Formula & Space group & Functional & Plasma energy [eV] & Square root of the mean-square Fermi velocity [×10⁵ m/s] & Resistivity–mean free path product (ρλ) [×10⁻¹⁶ Ω m²] & Lowest Drude plasma frequency [eV] & Maximum plasma frequency [eV] & ρλ along the most favorable axis [×10⁻¹⁶ Ω m²] \\
\hline
orthorhombic Pd8Cu2S & Immm & DFT-r2SCAN & 3.45 & 3.21 & 15.3 & 3.16 & 3.76 & 15.0 \\
trigonal MgGeP & P-3m1 & DFT-r2SCAN & 0.88 & 3.35 & 261 & 0.61 & 0.98 & 241 \\